First-principles data

With LDA, we obtain for the Mg2RhSi(10-10) surface [P6_3/mmc, no. 194] (3.6 Å thick film) (remark: doubtful: it includes the strain energy of another functional's geometry) a surface energy σ of 1.59 J m-2.

With r²SCAN, we obtain for CoSb2O3Br2 [P-1, no. 2] (remark: not the ground state) a computed band-gap energy of 1.64 eV.

With MACE-MPA-0 (machine-learned potential), we obtain for Ta3Nb2VN3 [Cm, no. 8] a bulk modulus B_0 of 274 GPa.

With LDA, we obtain for a neutral N interstitial in YScInN3 [P2/m, no. 10] (pure-element reservoirs, 24-atom supercell) (remark: doubtful: it includes the strain energy of another functional's geometry) a formation energy E_f of 0.99 eV.